First-principles data

1. otherwise H-terminated Si(001)-(2×1), reaction SiH2Cl2(g) → SiHCl2* + H* (dissociative adsorption) at the two atoms of one dimer (bare Si and bare Si), in-plane supercell area 2.36 nm²: r2SCAN+rVV10 interatomic distance of the newly created Si-Si bond in the reaction product 2.33 Å, product-state bond length of the newly formed H–Si bond 1.49 Å
2. otherwise H-covered 4H-SiC(000-1) with bilayer steps, reaction SiHCl3(g) → SiHCl2* + Cl* (dissociative adsorption) at two neighbouring atoms of a step's edge (bare Si and bare Si), 2.62 nm² cell: r2SCAN+rVV10 interatomic distance of the newly created Si-Si bond in the reaction product 2.41 Å, product-state bond length of the newly formed Cl–Si bond 2.11 Å
3. bare Si(001)-2×1 surface with one Ge atom occupying the closest equivalent top-layer position that has no bond to the site, reaction SiH4(g) → SiH3* + H* (dissociative adsorption) at the two atoms of one dimer (bare Si and bare Si), in-plane supercell area 2.36 nm²: r2SCAN+rVV10 interatomic distance of the newly created Si-Si bond in the reaction product 2.34 Å, product-state bond length of the newly formed H–Si bond 1.49 Å